Calculated properties

gas-phase reaction Sc(NH2)Br2 + NH3 → Sc(NH2)2Br + HBr; collision-limit rate theory on r2SCAN-D4//ωB97X-D3(BJ) (remark: the same calculation in ωB97M-V missed its lab check on rates; no saddle was found, and the real rate may be far lower; the pair may be trapped as a complex); log10 of an upper bound on the high-pressure-limit rate coefficient in cm³ molecule⁻¹ s⁻¹ at 100 °C -24.8; log10 of an upper bound on the high-pressure-limit rate coefficient in cm³ molecule⁻¹ s⁻¹ at 200 °C -21.4; log10 of an upper bound on the high-pressure-limit rate coefficient in cm³ molecule⁻¹ s⁻¹ at 300 °C -19.2; log10 of an upper bound on the high-pressure-limit rate coefficient in cm³ molecule⁻¹ s⁻¹ at 400 °C -17.6
silicon (100) (clean p(2×2) buckled-dimer starting surface, added fluorine coverage 8.5 nm⁻²), one impact of a neutral 25 eV Ar atom, incident along the normal, on a line that passes 0.78 Å from F 1.4 Å above the top and 0.24 Å from Si 0.1 Å below the top, slab at 0 K, at the moment of the greatest force on the projectile; r2SCAN molecular dynamics (remark: one trajectory, not a mean); force on the bombarding species 23.7 eV/Å; distance between the projectile and the nearest F atom 1.62 Å; vertical distance of the projectile below the host's top atom (negative above it) -2.57 Å; projectile's kinetic energy 14.25 eV
the gas-phase ligand exchange AlH(CH3)2 + TiCl4 → AlH(CH3)Cl + Ti(CH3)Cl3; CCSD(T)//ωB97X-D3(BJ) (remark: not checked against measurements); ΔH_rxn at 298 K -13.9 kJ mol⁻¹
diamond-cubic Ge in Fd-3m, Si on Ge's site next to Si on Ge's site, at the measured lattice, charge 0, atom: Ge with 1 Si at 2.41 Å and 3 Ge at 2.45 to 2.46 Å, 2.4 Å from the defect; r2SCAN; QTAIM atomic charge of Ge in the ground state -0.09 e; change in Ge Bader charge relative to the perfect crystal -0.09 e
cubic RhAl (rhodium aluminide) in Pm-3m, Au at the Rh position, rich limits set by the pure elements or spontaneous vacancies, ignoring other compounds; r2SCAN (remark: not checked against measurements); heat of solution of bulk gold at the Rh-rich limit 2.35 eV; heat of solution of bulk gold at the Al-rich limit 0.57 eV
Mo/o-Hf0.5Zr0.5O2/Mo stack in short circuit ((001)-oriented Pca2_1 film, (110)-oriented metal), 8 cation planes thick, ordered alloy, bcc Mo strained to fit the film, abrupt single-domain model, polarization counted from cubic fluorite, polarized from bottom to top, with one added O atom between cation planes 5 and 6 from the bottom, one per 79 Å², neutral cell; PBEsol on r2SCAN+rVV10 geometries (remark: not checked against measurements; the added atom left the layer that it was put in; the defect may be spread over several sites; includes a change in the film far from the defect); formation energy of the added O, relative to O2 at 0 K, uncorrected -3.62 eV
TiI4(g) + SiCl4(g) + 4 H2(g) → TiSi(s) + 4 HCl(g) + 4 HI(g); RPBE//rev-vdW-DF2 (remark: this method missed its lab check, putting depositions too far uphill); ΔE_elec of reaction 5.63 eV; Gibbs free energy of reaction at 200 °C and 1 bar partial pressure of each gas 4.05 eV; Gibbs free energy of reaction at 300 °C and 1 bar partial pressure of each gas 3.74 eV; Gibbs free energy of reaction at 400 °C and 1 bar partial pressure of each gas 3.43 eV
pristine (001) facet of m-HfO2, surface O atom (bonded to 2 Hf, and to Ta of the adsorbate; 0.2 Å above the adsorbate-free surface's top heavy atom; one of 2 alike) beside reacted TaCl5 (split into Cl4Ta (on Hf and O) and Cl (on Hf)), coverage 0.95 per nm²; r2SCAN on r2SCAN+rVV10 geometries (remark: the surface is metastable, as it has a lower form; other products may be lower); atoms-in-molecules (AIM) charge on O in the ground state -1.27 e; Q_Bader of O (final state, incl. core-hole charge) -0.79 e
SiHCl3* → SiHCl2* + Cl* over Si-terminated C54-TiSi2(111) in the presence of 10.3 Cl per nm², 1.36 nm² cell; harmonic transition-state theory on RPBE//rev-vdW-DF2 (remark: the layer has a lower arrangement that the search missed; the surface itself rearranges; counts from the reactant's rearranged layer; the top may be too high, as its layer is in a higher form than the reactant's; may include a further rebuilding of the surface); log10 of the reactive sticking probability at 300 °C, assuming no blocking by the layer -35.8
amorphous In-Ga-O with In:Ga = 1:5, O atom (neighbours Ga at 1.83 Å (which has 4 O), Ga at 1.97 Å (5 O), In at 2.07 Å (4 O); 2.43 Å from the defect) at an O vacancy holding one H (charge +1; as H on metal; the missing O was bonded to 1 In and 2 Ga; nearest metals Ga at 1.7 Å, In at 2.2 Å, Ga at 2.8 Å, Ga at 3.0 Å and Ga at 3.3 Å); r2SCAN (remark: not checked against measurements; a learned potential made the glass; includes a lasting rearrangement of the glass; without the cell's charged background, about 0.2 eV higher per unit of positive charge; with the core hole its sign may differ); initial-state contribution to the O 1s binding energy shift from the average over O atoms in the defect-free film 0.50 eV; O 1s binding energy shift in the initial-state approximation, relative to the same atom without the defect 0.51 eV
SiHCl3* dissociation into SiHCl2* and Cl* on the Si-terminated (112) surface of tetragonal MoSi2 with 5.6 preadsorbed I atoms per nm², 1.24 nm² cell; harmonic transition-state theory on RPBE//rev-vdW-DF2 (remark: the barrier may be too high, as the path starts above the reactants' lowest state; the surface itself rearranges; the layer rearranges into a higher form than its reference, and a lower one may exist; the search may have missed a lower arrangement of the layer); log10 of the reactive sticking probability at 300 °C, assuming no blocking by the layer -31.7
cubic Mo3Al in Pm-3n, Cr3Si-type structure, in shear on (001) along [110], other stresses relaxed; r2SCAN; true shear stress τ at γ = 21% 19.5 GPa; true shear stress τ at γ = 24.5% 21.2 GPa; true shear stress τ at γ = 28% 22.3 GPa; true shear stress τ at γ = 31.5% 22.7 GPa; true shear stress τ at γ = 35% 22.3 GPa; true shear stress τ at γ = 38.5% 20.1 GPa
amorphous phase of In-Ga-Zn-O with 1:1:4 cation stoichiometry, Zn atom (with a share of the trapped electrons; neighbours O at 2.03, 2.03 and 2.10 Å; nearest metal Ga at 2.49 Å; 1.74 Å from the defect) at an O vacancy holding one H (charge -1; as H on metal; the missing O was bonded to 1 Ga and 2 Zn; nearest metals Ga at 1.6 Å, Zn at 1.7 Å, Zn at 2.3 Å, Zn at 3.1 Å and Zn at 3.2 Å); r2SCAN (remark: not checked against measurements; a learned potential made the glass; metals trap two of the electrons, and in HSE06 such forms are almost never as stable as charge +1; without the cell's charged background, about 0.2 eV higher per unit of positive charge; with the core hole its sign may differ); initial-state contribution to the Zn 1s binding energy shift from the average over Zn atoms in the defect-free film 0.50 eV; Zn 1s binding energy shift in the initial-state approximation, relative to the same atom without the defect 0.58 eV
amorphous phase of In-Ga-Zn-O with 2:1:3 cation stoichiometry, Zn atom (bonded to 5 O at 2.00 to 2.25 Å), defect-free, quenched sample 6; HSE06 on r2SCAN geometries (remark: such values missed their lab check; a learned potential made the glass); C_Q (e²qQ/h) of ⁶⁷Zn 18.5 MHz
near-interfacial V_Ge center in a GeO2-on-Ge(001) stack, 5.1 Å into the Ge from interface 1, at a site bonded to 4 Ge; HISS (remark: one site in one model; not converged with the cell's size; the same calculation in HSE06 missed its lab check); thermodynamic charge-state transition energy (0/-1) from the top of the germanium valence band 0.38 eV; thermodynamic charge-state transition energy (-1/-2) from the top of the germanium valence band 0.47 eV
(001)-oriented monoclinic HfO2 on amorphous SiO2, O vacancy with added 2 F (charge 0; 0.1 Å into the amorphous SiO2 from the interface; nearest its centre are F at 1.1 Å, F at 1.4 Å and Si at 2.0 Å) in a stack; PBEsol on HSE06 geometries (remark: atoms' shifts narrowly missed their lab check; one small model of the interface; atoms move off their sites); initial-state shift in the 2p binding energy of one silicon atom caused by the defect centered 3.5 Å away -0.13 eV; initial-state shift in the 1s binding energy of one oxygen atom caused by the defect centered 3.6 Å away 0.15 eV; initial-state shift in the 4f binding energy of one hafnium atom caused by the defect centered 3.8 Å away -0.35 eV; initial-state O 1s BE shift due to the defect for the atom with the lower of 2 distinct values 3.9 Å from its center -0.43 eV; defect-induced chemical shift of the oxygen 1s binding energy (initial state, one atom, higher-valued of 2 environments at 3.9 Å from the defect centre) -0.05 eV; initial-state shift in the 2p binding energy of one silicon atom caused by the defect centered 4.4 Å away -0.29 eV
alpha-quartz SiO2 in P3221, interstitial Ir, charge +3, atom: O with 2 Si at 1.71 to 1.72 Å and 1 Ir at 2.14 Å, 2.1 Å from the defect; PBEsol ΔSCF on r2SCAN geometries (remark: such values missed their lab check; less sure, as charge may have moved towards the hole); O 1s core-level shift relative to the perfect crystal 3.67 eV
fluorinated m-ZrO2(-111), F areal density 18.0 × 10¹⁴ cm⁻², reaction Zr* + F* + CH4(g) → Zr(CH3)* + HF(g) at a top Zr atom (originally bonded to 6 F; already out on the surface, 6.4 Å from its lattice site), in a rebuilt form of the surface, 1.33 nm² cell; rev-vdW-DF2//r2SCAN+rVV10 (remark: not checked against measurements; includes a rearrangement of the surface; the surface has many rebuilt forms, and lower ones may exist; the surface is metastable, as it has a lower form); reaction energy of the ligand uptake step 2.76 eV
amorphous In-Ga-O with In:Ga = 1:2, O atom (bonded to 1 In and 2 Ga; 2.33 Å from the defect) at an O vacancy holding two H (charge +2; as one H on metal and a hydroxyl; the missing O was bonded to 2 In and 1 Ga; nearest metals Ga at 1.9 Å, In at 2.7 Å, Ga at 3.0 Å, Ga at 3.2 Å and In at 3.4 Å); HSE06 on r2SCAN geometries (remark: such values missed their lab check; a learned potential made the glass); ¹⁷O C_Q 4.74 MHz
4H-SiC in P63mc, Ti on Si's site next to interstitial N, in its lowest form at each charge; DD-r2SCAN (remark: not checked against measurements); minimum principal component of the elastic dipole tensor for q = 0 (positive = expansive) 9.0 eV; intermediate principal elastic dipole component, charge 0 (sign convention: positive = expansive) 18.6 eV; largest principal value of the elastic dipole tensor in charge state 0 (positive for lattice expansion) 38.0 eV
interstitial H near the interface of HfO2/SiO2 on Si(001) (model 2), 0.6 Å into the Si from interface 4, the lower (001) face of Si against SiO2, bonded to 1 O at charge +1, bonded to 1 Hf + 1 Si at charge -1; HISS (remark: one site in one model; one charge is only metastable; its depth differs with its charge; the same calculation in HSE06 missed its lab check); thermodynamic charge-state transition energy (+1/0) from the top of the silicon valence band 2.10 eV
cubic GaAs (gallium arsenide) in F-43m, P_As at the As core of the 90° Shockley partial dislocation, Burgers vector 1/6⟨112⟩, line along ⟨110⟩, glide plane (111), core structure: glide set, with the double-period reconstruction, one defect per 16.0 Å of line; r2SCAN (remark: not checked against measurements); core-site defect level (0/-3) above bulk Ev 0.67 eV
(111) CaF2, top Ca atom (originally bonded to 7 F) carrying 2 HCOO (the surface has 2 F fewer), 1.52 nm² cell; r2SCAN+rVV10; Bader atomic charge of Ca 1.68 e; total net charge on the ligands (Bader) -1.68 e; outward displacement of the Ca atom 0.06 Å; shortest Ca–surface bond length 2.29 Å; Nb(Ca–surface), remaining 5
RuF4 adsorbed on Al/Ru-terminated RuAl(110); RPBE//rev-vdW-DF2 (remark: the same calculation in rev-vdW-DF2 missed its lab check; some starts fell apart, so it may be short-lived); ΔE_ads (negative for stable adsorption) -3.62 eV; formation energy relative to Ru(s), HF(g) and H2(g) -0.05 eV